## α-cristobalite SiO₂(101) surface with 4.9 single silanol groups/nm², reaction O-GeH3* + H2O → O-GeH2(OH)* + H2 (co-reactant's ligand exchange; following O-H* + Ge2H6 → O-GeH3* + GeH4; the grafted Ge is bonded to one O of the surface; GeH3 = germyl), cell area 1.63 nm²
transition-state theory on rev-vdW-DF2//r²SCAN+rVV10 results
remark: r2SCAN+rVV10 missed its lab check on barriers
log10 k for the surface reaction of the adsorbed reactant (k in s⁻¹, 300 °C): -3.4
log10 k for the surface reaction of the adsorbed reactant (k in s⁻¹, 400 °C): -1.5